First-principles data

1. bare (110) face of tungsten, reaction Ru(cymene)(chd) → RuC16H20* + H* + H* (in which further bonds part too; Ru(cymene)(chd) = (1,3-cyclohexadiene)(p-cymene)ruthenium), 1.13 nm² surface unit cell: RPBE//r2SCAN+rVV10 (remark: not checked against measurements; other bonds change too) annealed-surface reaction energy, separated reactants to adsorbed products -3.36 eV
2. amorphous Si₃N₄ with surface densities of 4.3 NH₂ and 4.3 NH per nm², reaction [C5H7O2]* + MoO2Br2 → Br* + [C5H7O2]MoO2Br at a full inhibitor layer of acetylacetone (enol) (bound by Hacac + NH2* → C5H7O2* + NH3; 3.4 per nm²), 1.16 nm² surface unit cell: optB88-vdW//r2SCAN+rVV10 (remark: not checked against measurements; its edge-sharing tetrahedra may be unusually reactive; one patch of a glass that a learned potential made; the slab has a lower form) reaction energy with the products still adsorbed, referenced to the separated reactants -0.75 eV, energy of the separated products relative to the separated reactants 0.33 eV
3. the reaction CH3NH2* → CH2NH2* + H* on Al-terminated RuAl(100): rev-vdW-DF2 (remark: not checked against measurements; the program warned about an electronic state) ΔE_r (each adsorbed species calculated separately) 0.03 eV
4. reaction Hf(N(CH3)2)(NH2)* + H* → Hf(NH2)* + HN(CH3)2* on Hf/N-terminated HfN(100): optB88-vdW//rev-vdW-DF2 (remark: this method puts whole depositions too far uphill; the program warned about an electronic state) ΔE_r (each adsorbed species calculated separately) 1.86 eV
5. a-HfO₂ with an OH site density of 6.7 sites/nm², reaction [C2H5S]* + HfCl4 → Cl* + [C2H5S]HfCl3 at a full inhibitor layer of ethanethiol (bound by EtSH + OH* → C2H5S* + H2O; 3.3 per nm²), 1.19 nm² surface unit cell: HSE06-D3(BJ)//r2SCAN+rVV10 (remark: not checked against measurements; one patch of a glass that a learned potential made) energy of the separated products relative to the separated reactants 0.17 eV
6. a-Al₂O₃ with an OH site density of 7.2 sites/nm², reaction O-H* + Mo(NMe2)4 → O-Mo(NMe2)3* + HNMe2 (Mo(NMe2)4 = tetrakis(dimethylamido)molybdenum) at a full inhibitor layer of bis(dimethylamino)dimethylsilane (bound by SiMe2(NMe2)2 + H* → SiC4H12N* + C2H7N; 1.8 per nm²), 1.11 nm² surface unit cell: optB88-vdW//r2SCAN+rVV10 (remark: not checked against measurements; one patch of a glass that a learned potential made; the slab has a lower form) energy of the separated products relative to the separated reactants 0.27 eV
7. surface reaction HF(ads) + O(ads) → OH(ads) + F(ads) on Mo(110) bearing 6.2 preadsorbed O per nm², 1.12 nm² surface supercell: optB88-vdW//rev-vdW-DF2 (remark: not checked against measurements) ΔE_r (each adsorbed species calculated separately) -0.66 eV
8. reaction Ta((CH3)3CN)(N(CH3)2)N* → Ta((CH3)3CN)(N(CH3)2)* + N* on N-terminated ε-TaN(10-11): optB88-vdW//rev-vdW-DF2 (remark: this method puts whole depositions too far uphill) ΔE_r (each adsorbed species calculated separately) 0.50 eV
9. hydrogen-terminated Si(001)-2×1 surface, reaction SiHSiH3(g) + H* → SiH2(SiH3)* (insertion in a surface bond) at a surface Ge atom next to Si, surface cell area 2.36 nm²: ωB97M-V//r2SCAN+rVV10 with a CCSD(T) cluster correction (remark: not checked against measurements; a structure isn't fully relaxed) E(product) − E(separated reactants) -3.01 eV
10. the reaction CH3NH* → CH2NH* + H* on Si-terminated C49-TiSi2(021) (axes a < c < b): optB88-vdW//rev-vdW-DF2 (remark: not checked against measurements; the surface itself rearranges) ΔE_r (each adsorbed species calculated separately) 0.57 eV
11. Ge(100)-(2×1), with one H on each dimer atom, reaction Ge-H* + SiH3Cl → Ge-Cl* + SiH4, 1.28 nm² cell: r2SCAN+rVV10 (remark: not checked against measurements) reaction energy with the products still adsorbed, referenced to the separated reactants -0.08 eV, energy of the separated products relative to the separated reactants 0.08 eV, energy required to desorb the gaseous product 0.17 eV
12. CH₃C(CH₃)NCHC(a) → CH₃C(CH₂)NCHC(a) + H(a) on the Si-terminated (111) face of NiSi₂: optB88-vdW//rev-vdW-DF2 (remark: not checked against measurements) ΔE_r (each adsorbed species calculated separately) -0.02 eV
13. model native oxide of Cu: Cu₂O(100), bridging OH coverage 5.6 per nm², reaction O-H* + MoCl5 → O-MoCl4* + HCl at a full inhibitor layer of butanethiol (bound by BuSH + OH* → C4H9S* + H2O; 5.6 per nm²), less one molecule per cell,, 1.43 nm² surface unit cell: HSE06-D3(BJ)//r2SCAN+rVV10 (remark: not checked against measurements) energy of the separated products relative to the separated reactants -0.91 eV
14. hydroxylated wurtzite ZnO(10-10), with 3.0 terminal OH, 3.0 bridging OH and 3.0 H2O per nm², reaction O-H* + ZrCl4 → O-ZrCl3* + HCl (first ligand exchange), surface cell area 1.34 nm²: r2SCAN+rVV10 (remark: not checked against measurements) reaction energy for the lowest-energy site found, between separated reactants and separated products -1.15 eV
15. CCCCC* formation from the C5* ring on Rh(111), ring-C5: a ring of bare carbon atoms: optB88-vdW//rev-vdW-DF2 (remark: not checked against measurements) ΔE_r (each adsorbed species calculated separately) -1.70 eV
16. otherwise clean Si(001)-2×1 with an in-plane strain of −3.0%, reaction Cl* + H* → HCl(g) (recombinative desorption) at the two atoms of one dimer (Si-Cl and Si-H), surface cell area 2.22 nm²: rev-vdW-DF2//r2SCAN+rVV10 (remark: not checked against measurements) overall reaction energy, products separated 2.59 eV
17. dissociation of SiHN(C(CH₃)(NCH₃))(CH₃)* into Me-amd* and SiH* on Ir(111), Me-amd: N,N'-dimethylacetamidinate: RPBE//rev-vdW-DF2 (remark: not checked against measurements) ΔE_r (each adsorbed species calculated separately) -0.41 eV
18. GaN(0001), with three Cl for every four top Ga atoms, etch step *GaCl + *N + HF(g) + HF(g) → *GaCl-F + *N-H + HF(g) (HF splitting its H-F bond over GaCl and N, with a second HF as the proton's relay), starting geometry around one N atom: N-Ga bonds of 1.93, 1.94, 1.95 and 1.98 Å, in a cell of 1.05 nm²: rev-vdW-DF2//r2SCAN+rVV10 (remark: not checked against measurements; other bonds change too; the polar slab has an unscreened field; the product isn't quite the equation's) net reaction energy including product desorption, relative to the separated reactants 0.79 eV, reaction energy from the separated reactants to the adsorbed products, before desorption 0.71 eV
19. reaction Al(N(CH3)2)(Cp)* → Al(N(CH3)2)* + (Cp)* on Al-terminated Al3Ti(110): optB88-vdW//rev-vdW-DF2 (remark: this method puts whole depositions too far uphill) ΔE_r (each adsorbed species calculated separately) 0.82 eV
20. Al(CH₃)₂F(a) → Al(CH₃)₂(a) + F(a) on IrAl(110)-Al/Ir: rev-vdW-DF2 (remark: this method puts whole depositions too far uphill) ΔE_r (each adsorbed species calculated separately) 1.03 eV
21. bare (0001) face of ruthenium, reaction SiMe3(NHSiMe3) → C6H18NSi2* + H* (by C-H scission; SiMe3(NHSiMe3) = hexamethyldisilazane), 1.01 nm² surface unit cell: rev-vdW-DF2//r2SCAN+rVV10 (remark: not checked against measurements) annealed-surface reaction energy, separated reactants to adsorbed products -1.61 eV
22. bare Cu(111), reaction [C2H5O]* + MoCl5 → Cl* + [C2H5O]MoCl4* at a full inhibitor layer of ethanol (bound by EtOH → C2H5O* + ½ H2; 4.7 per nm²), 1.48 nm² cell: r2SCAN+rVV10 (remark: not checked against measurements) reaction energy with the products still adsorbed, referenced to the separated reactants -3.20 eV, energy of the separated products relative to the separated reactants -1.24 eV
23. reaction Ti(NH3)(Cp)* → Ti(Cp)* + NH3* on N/Ti-terminated TiN(100): r2SCAN+rVV10//rev-vdW-DF2 (remark: this method puts whole depositions too far uphill) ΔE_r (each adsorbed species calculated separately) 0.08 eV
24. reaction Ir(Cp)* → Ir* + (Cp)* on Si-terminated IrSi(011) (axes b < a < c): rev-vdW-DF2 (remark: this method puts whole depositions too far uphill) ΔE_r (each adsorbed species calculated separately) 1.33 eV
25. OH-terminated SiO₂(101) (α-cristobalite, single silanols, 4.9 OH nm⁻²), etch step (*O)3TiF + HF(g) + H2O(g) → (*O)2TiF2···*OH + H2O(g) (HF adding across the Ti-O back bond, with H2O as the proton's relay; Ti in place of the reacting Si atom), 1.63 nm² supercell: HSE06-D3(BJ)//r2SCAN+rVV10 with a CCSD(T) cluster correction (remark: not checked against measurements) energy of the separated products relative to the separated reactants -0.54 eV, reaction energy from separated reactants to adsorbed products -1.28 eV
26. amorphous SiO2 with one OH group to six Si (modelled as Si36O75H6), reaction Si-O + H2 → Si-H + H-O of one molecule with one Si-O bond, mean over 3 typical bonds: r2SCAN+rVV10 (remark: this method missed its lab check on reaction energies; the glass is a bond-switching model) net reaction energy E_rxn (reference: molecule in vacuum and empty glass matrix, negative values favorable) 1.38 eV
27. AlN(0001) surface terminated by NH₂ on three quarters of the top Al and by NH₃ on the remaining quarter, reaction N-H* + Mo(NtBu)2(NMe2)2 → N-Mo(NtBu)(NHtBu)(NMe2)2* (Mo(NtBu)2(NMe2)2 = bis(tert-butylimido)bis(dimethylamido)molybdenum), 1.00 nm² surface unit cell: r2SCAN+rVV10 (remark: not checked against measurements; the polar slab has an unscreened field) annealed-surface reaction energy, separated reactants to adsorbed products 0.62 eV
28. reaction NH* + O* → OH* + N* on Mo/Si-terminated tetragonal MoSi2(110): optB88-vdW//rev-vdW-DF2 (remark: not checked against measurements) ΔE_r (each adsorbed species calculated separately) 0.51 eV
29. HF* + * → F* + H* on Si-terminated Mo₃Si(110), with * a surface site: optB88-vdW//rev-vdW-DF2 (remark: not checked against measurements) ΔE_r (each adsorbed species calculated separately) -1.06 eV
30. reaction Co(iPr-dad)2* → Co(CH3CH(CH3)NCHCNCH(CH3)CH3)(iPr-dad)* + H* on Si-terminated CoSi2(111), iPr-dad: 1,4-diisopropyl-1,4-diazabutadiene: optB88-vdW//rev-vdW-DF2 (remark: this method puts whole depositions too far uphill; close to its periodic image, so may depend on the cell's size) ΔE_r (each adsorbed species calculated separately) -2.33 eV
31. a-TiO₂ with an OH site density of 4.1 sites/nm², reaction O-H* + Ru(cymene)(chd) → O-Ru(cymene)(chd·H)* (Ru(cymene)(chd) = (1,3-cyclohexadiene)(p-cymene)ruthenium), 1.46 nm² surface unit cell: rev-vdW-DF2//r2SCAN+rVV10 (remark: not checked against measurements; one patch of a glass that a learned potential made) reaction energy with the products still adsorbed, referenced to the separated reactants -1.55 eV
32. CH₃CH₂CH₂C(ads) → CH₃CH₂CHC(ads) + H(ads) on the Co(0001) surface: r2SCAN+rVV10//rev-vdW-DF2 (remark: not checked against measurements) ΔE_r (each adsorbed species calculated separately) -0.14 eV